DFT results

With DD-r²SCANH with spin-orbit coupling, we obtain for CuAlSi2As4 (I-42m) a calculated band gap of 0.57 eV.
Calculations on orthorhombic SrSb2Te8Se2 (C2221) with HSE06 yield a calculated band gap of 0.96 eV.
With HSE06, we obtain for monoclinic La2Zr3N6 (C2/m) a calculated band gap of 1.45 eV.
Calculations on monoclinic V2P2O7 (C2/c) with r²SCAN+U yield a calculated band gap of 3.31 eV.
Calculations on rhombohedral Na4ZnP2 (R-3m) with HSE06 yield a calculated band gap of 1.61 eV.
Calculations on trigonal MgTiCl6 (P-31m) with r²SCAN+rVV10 yield a calculated band gap of 2.03 eV.
With HSE06, we obtain for tetragonal PdPtSe2 (P42/m) a calculated band gap of 0.62 eV.
With r2SCAN, we obtain for orthorhombic Ir2Pt6BeSi3 (Cmmm) a calculated band gap of 0.00 eV.